Fe$_9$Si (iron silicide) (P4/mmm) was studied in r²SCAN, where its ΔH$_f$ equals -0.06 eV atom⁻¹.